crystal; case; method; remark; result
In dangling-bond defect (two In–As back bonds, one In–O) in the interfacial region of Al2O3 on In-terminated InAs(001); 0.7 Å into the InAs from interface 2, the lower cation-terminated (001) face of InAs against Al2O3, total charge +1, reaction: In-H + H in a bond of the channel → bare In + H2; HSE06 + transition-state theory with a kT/h prefactor; "one path at one site in one model; not checked against measurements"; "log10 of the zero-point-corrected forward rate per second (at 125 °C) 5.2; log10 of the zero-point-corrected forward rate per second (at 400 °C) 8.6; log10 of the zero-point-corrected reverse rate per second (at 125 °C) -4.2; log10 of the zero-point-corrected reverse rate per second (at 400 °C) 3.0"
Ni(dmap)2 adsorbed on Ni/Si-terminated NiSi(111) precovered with 7.8 Ni per nm²; 1.54 nm² cell, dmap: 1-dimethylamino-2-propoxide; rev-vdW-DF2; -; "net Bader charge on the adsorbate -0.53 e; work function change on adsorption -1.42 eV; highest harmonic wavenumber of the adsorbate 3045 cm-1"